Calculated properties

- hydroxylated monoclinic HfO2(-111), with 2.3 terminal OH and 2.3 bridging OH per nm², ordered monolayer of the silanetriol C8H20O3Si (O-H* + R-Si(OH)3 → O-Si(OH)2R* + H2O, R = octyl): rev-vdW-DF2 (remark: not checked against measurements; the silanes aren't cross-linked; a small difference, which magnifies errors; at one density or more, protons moved, so the layer isn't quite the equation's product; at one density or more, includes a rearrangement of the surface) reaction energy ΔE<sub>r</sub> per molecule inserted into the monolayer (from 2.29 to 4.58 molecules/nm², negative if downhill) -1.1 eV
- TiN (Fm-3m, No. 225), open step along [11-2] on the Ti-terminated (111) surface, unreconstructed, one layer high, from the vicinal (7 11 9) surface with terraces 13.4 Å wide, second lowest-energy edge termination in PBEsol at midway chemical potentials, whose least coordinated atom is Ti with 2 neighbours, stoichiometric, for the Ti atom with 5 neighbours within 2.53 Å: DFT (PBEsol) displacement u<sub>⊥</sub> from the bulk lattice site (normal to the vicinal plane, positive outwards) -0.04 angstrom, average relative bond-length change Δd/d<sub>bulk</sub> -0.6 %, centre of gravity of the occupied d states referenced to the Fermi energy -3.20 eV
- NiSi2 (Fm-3m), F migration by the interstitial mechanism: r2SCAN meta-GGA (remark: not checked against measurements) migration barrier for 3D diffusion without ZPE correction 0.95 eV, E<sub>m</sub> (3D diffusion, with ZPE) 0.95 eV
- ferroelectric orthorhombic (Pca2_1) Hf<sub>0.5</sub>Zr<sub>0.5</sub>O<sub>2</sub>(111) sandwiched between short-circuited Ir(111) electrodes, 6 cation planes thick, ordered alloy, fcc Ir strained to fit the film, abrupt single-domain model, polarization counted from cubic fluorite, with 1/2 O added and 1/2 H added for each outermost cation at its top interface: PBEsol on r2SCAN+rVV10 geometries (remark: not checked against measurements) up-minus-down polarization difference in n-type SBH, averaged over both electrodes 0.11 eV, energy per unit area for upward polarization relative to downward -0.28 J/m2
- SiHCl<sub>3</sub>* → SiCl<sub>3</sub>* + H* over Si-terminated tetragonal WSi<sub>2</sub>(112) in the presence of 9.6 CO per nm², 1.24 nm² cell: harmonic transition-state theory on RPBE//rev-vdW-DF2 (remark: the layer has a lower arrangement that the search missed; the barrier may be far too high, as the path may not begin at the reactant's lowest pose; the saddle has no imaginary mode on a rigid slab; a structure isn't fully relaxed; the surface itself rearranges; counts from the reactant's rearranged layer; the top may be too high, as its layer is in a higher form than the reactant's; the search may have missed a lower arrangement of the layer; may include a further rebuilding of the surface; the layer is metastable; the saddle is mainly another motion than the bond's breaking; may be too fast, as any rise to the separated fragments isn't counted) log10 of the probability of reaction per impinging gas molecule at 300 °C, provided the layer does not block it -22.2
- originally adsorbate-free Si(111) in the (2×2) adatom/rest-atom reconstruction, with 1.3 Br nm⁻² added by adsorption, removal of one surface atom as SiBr(g), 1.53 nm² cell: RPBE//r2SCAN+rVV10 (remark: not checked against measurements; an upper bound) energy of removal at the most favourable site found, using surface ligands where any are needed 4.78 eV
- a-ZrO<sub>2</sub>/a-Al<sub>2</sub>O<sub>3</sub> stack, O atom (bonded to 3 Al at 1.78 to 1.84 Å; 3.4 Å from the defect's centre; 4.6 Å into the amorphous Al2O3 from the other interface) at an O vacancy (charge +2; 5.2 Å into the amorphous Al2O3 from the interface) in a stack: r2SCAN ΔSCF on HSE06 geometries (remark: atoms' shifts narrowly missed their lab check; one small model of the interface; includes a wider rearrangement of the stack; includes this model's interface dipole) O 1s core-level shift with respect to the mean binding energy in the interior of a-ZrO<sub>2</sub> without the defect 2.12 eV
- gallium zinc oxide (amorphous, 1 Ga per 2 Zn), O atom (bonded to 3 Ga; 2.98 Å from the defect) at an O vacancy (charge +2; the missing O was bonded to 1 Ga and 3 Zn; nearest metals Zn at 2.3 Å, Zn at 2.4 Å, Zn at 2.7 Å, Ga at 3.0 Å and Ga at 3.5 Å): r2SCAN meta-GGA (remark: not checked against measurements; a learned potential made the glass; without the cell's charged background, about 0.2 eV higher per unit of positive charge; with the core hole its sign may differ) initial-state ΔBE(O 1s) vs. the O mean in the defect-free film 1.07 eV, initial-state chemical shift of the O 1s XPS binding energy from the same atom's defect-free value 0.20 eV
- α-cristobalite SiO2(101) with 4.9 single silanols per nm², reaction O-TiBr3* + H2O → O-TiBr2(OH)* + HBr (co-reactant's ligand exchange; following O-H* + TiBr4 → O-TiBr3* + HBr; the grafted Ti is bonded to one O of the surface), 1.63 nm² cell: transition-state theory on HSE06-D3(BJ)//r2SCAN+rVV10 (remark: r2SCAN+rVV10 missed its lab check on barriers; the products lie above the transition state) log10 of the pseudo-first-order rate constant (s⁻¹) for reaction of a free site with the gas at 1 Torr and 200 °C 1.8, log10 of the pseudo-first-order rate constant (s⁻¹) for reaction of a free site with the gas at 1 Torr and 300 °C 1.5, log10 of the pseudo-first-order rate constant (s⁻¹) for reaction of a free site with the gas at 1 Torr and 400 °C 1.4, common logarithm of the rate coefficient in s⁻¹ for reaction from the adsorbed state at T = 100 °C 1.5, common logarithm of the rate coefficient in s⁻¹ for reaction from the adsorbed state at T = 200 °C 3.7, common logarithm of the rate coefficient in s⁻¹ for reaction from the adsorbed state at T = 300 °C 5.1
- β-Si3N4(0001) with 6.0 NH2 and 6.0 NH per nm², band of the antisymmetric N-H stretch of weakly hydrogen-bonded NH2 bonded to Si (2 modes per cell) at the reacting site after the step Ru(dmbd)(CO)3 → Ru(dmbd)(CO)2* + CO (dmbd = 2,3-dimethylbutadiene), 1.5 nm² cell: r2SCAN+rVV10 (remark: the product may have lower forms) average length of the stretching bonds 1.010 angstrom, Cartesian force constant of the bonded pair projected onto the bond axis 42.3 eV/Å², H···C/N H-bond length 2.33 angstrom
- OH-bearing amorphous Al<sub>2</sub>O<sub>3</sub>, rearranged, recoil ejection of Al from the surface, kick along the outward normal to the Al atom, which has 4 Al-O bonds to the surface and lies 3.04 Å below the highest atom, 1.11 nm² cell at 0 K, one trajectory after a recoil of 20.33 eV: r2SCAN molecular dynamics (remark: a learned potential made the glass) net potential-energy increase ΔE<sub>p</sub> after 4.53 fs 1.57 eV, net potential-energy increase ΔE<sub>p</sub> after 9.34 fs 4.23 eV, net potential-energy increase ΔE<sub>p</sub> after 13.73 fs 6.83 eV, net potential-energy increase ΔE<sub>p</sub> after 19.75 fs 10.18 eV, net potential-energy increase ΔE<sub>p</sub> after 26.98 fs 12.66 eV, net potential-energy increase ΔE<sub>p</sub> after 33.96 fs 13.87 eV
- BiSbTe<sub>3</sub> (P2/m, No. 10), Gd incorporated on the Sb sublattice (Gd<sub>Sb</sub>), an ordered alloy: r2SCAN+rVV10 Bader charge of the Gd atom in charge state 0 1.71 e
- single palladium atom on the (211) face of molybdenum: r2SCAN+rVV10 (remark: this method missed its lab check on metal adatoms; the slab's magnetism may be an artefact) energy change on adsorbing an isolated atom on the surface (negative if bound) -5.119 eV
- O vacancy with added 2 F near the interface of SiO2 on Si(001) (model 3), 0.3 Å into the Si from interface 1: HSE06 hybrid DFT (remark: one site in one model; one charge is only metastable; includes a wider rearrangement of the stack; this method missed its lab check) (+2/0) charge transition level above the Si VBM -0.42 eV, (+1/0) charge transition level above the Si VBM -0.99 eV
- the aqueous cleavage of the Si-N bond of Si(NH2)(OH)2-N(SiH3)2 (a cluster model of silicon nitride) by H3PO4 with H3O⁺, 3 further explicit waters, etchant at 1 mol/L, its parts already together, associative path: r2SCAN-D4/SMD//B3LYP-D4 (remark: this method missed its lab check) free energy of the product complex with respect to the isolated reactants at 25 °C -33.4 kJ mol⁻¹
- single tungsten atom on the (0001) face of hafnium: transition-state theory on PBEsol (remark: the same calculation in r2SCAN+rVV10 missed its lab check on barriers; the search for paths was incomplete; a lower route may have been missed; functionals disagree on its spin) Γ<sub>hop</sub> per path in the easiest direction at 25 °C 3.2e+07 s⁻¹, Γ<sub>hop</sub> per path in the easiest direction at 100 °C 2.9e+08 s⁻¹, Γ<sub>hop</sub> per path in the easiest direction at 250 °C 3.5e+09 s⁻¹, Γ<sub>hop</sub> per path in the easiest direction at 400 °C 1.4e+10 s⁻¹
- indium gallium oxide (amorphous, 1 In per 5 Ga), O atom (bonded to 2 In and 2 Ga; 3.54 Å from the defect) at an O vacancy (charge 0; the missing O was bonded to 1 In and 2 Ga; nearest metals Ga at 1.4 Å, In at 1.7 Å, Ga at 2.6 Å, Ga at 3.5 Å and Ga at 3.5 Å): LAK on r2SCAN geometries (remark: such values missed their lab check; a learned potential made the glass; includes a lasting rearrangement of the glass) ¹⁷O quadrupole coupling constant (C_Q) 3.44 MHz
- amorphous indium gallium zinc oxide with an atomic ratio of In:Ga:Zn = 10:1:1, O atom (of a hydroxyl; neighbours Ga at 1.94 Å (which has 5 O), In at 2.31 Å (4 O), In at 2.52 Å (6 O); H at 0.992 Å; 0.99 Å from the defect) at interstitial H (charge -1; as a hydroxyl; nearest metals Ga at 2.5 Å, In at 2.7 Å, In at 2.9 Å, In at 2.9 Å and In at 2.9 Å): LAK ΔSCF on r2SCAN geometries (remark: a learned potential made the glass; metals trap two of the electrons, and in HSE06 such forms are almost never as stable as charge +1; without the cell's charged background, about 0.2 eV higher per unit of positive charge) oxygen 1s core-level binding energy minus its mean value in the film without defects 0.75 eV
- pristine MgO (100) facet, C atom (bonded to H, O and 2 C; one of 4 alike) of intact adsorbed Ti(OiPr)4, coverage 0.57 per nm²: HSE06 ΔSCF on r2SCAN+rVV10 geometries (remark: not checked against measurements) core-level C 1s binding-energy shift (relative to C bonded to H, O and 2 C in gaseous Ti(OiPr)4) -1.00 eV
- thermal ALD of TiSi2 on Si/Ti-terminated C54-TiSi2(131) (axes a < b < c) from TiCl4, then Si3H8, doses: 10 Pa for 2 s then 100 Pa for 10 s, with 5 s purges: a mean-field microkinetic model on rev-vdW-DF2 (worse than guessing on published processes) (remark: this model missed its lab check; some by-products' volatility is assumed; whether it grows is reversed if a metal atom can join or leave the film with one halogen; no growth of TiSi2; that may be false, as this functional puts deposition too far uphill) net number of Si atoms deposited per unit area per cycle at 400 °C 0.045 atoms/nm², net number of Ti atoms deposited per unit area per cycle at 400 °C 0.023 atoms/nm²
- amorphous indium gallium zinc oxide with an atomic ratio of In:Ga:Zn = 1:3:6, Zn atom (with a share of the trapped electrons; neighbours O at 1.99, 2.04 and 2.09 Å; nearest metal Ga at 2.36 Å; 4.92 Å from the defect) at interstitial H (charge -1; as a hydroxyl; nearest metals Zn at 2.4 Å, Ga at 2.4 Å, Ga at 2.6 Å, Ga at 2.8 Å and Zn at 3.1 Å): HSE06 ΔSCF on r2SCAN geometries (remark: not checked against measurements; a learned potential made the glass; metals trap two of the electrons, and in HSE06 such forms are almost never as stable as charge +1; without the cell's charged background, about 0.2 eV higher per unit of positive charge) zinc 2p core-level binding energy minus its mean value in the film without defects -0.12 eV
- gas-phase ion-pair formation e⁻ + Y(NH2)(OEt)2 → Y(NH2)(OEt)⁺ + OEt⁻ + e⁻: CCSD(T)//ωB97X-D3(BJ) (remark: not checked against measurements) 0 K thermochemical threshold energy 8.73 eV
- the gas-phase dissociation Zr(OMe)4(NHMe2) → Zr(OMe)3(NHMe2) + OCH3: r2SCAN-D4//ωB97X-D3(BJ) (remark: not checked against measurements) bond dissociation energy (BDE) at 0 K 4.59 eV
- amorphous indium gallium zinc oxide with an atomic ratio of In:Ga:Zn = 2:1:3, O atom (bonded to 1 In and 3 Zn; 3.81 Å from the defect) at an O vacancy holding one H (charge +1; as H on metal; the missing O was bonded to 2 In and 2 Zn; nearest metals Zn at 1.8 Å, In at 2.0 Å, In at 2.5 Å, Zn at 2.7 Å and In at 3.5 Å): r2SCAN meta-GGA (remark: such values missed their lab check; a learned potential made the glass) ¹⁷O quadrupole coupling constant (C_Q) 2.97 MHz, electric-field-gradient (EFG) asymmetry η 0.54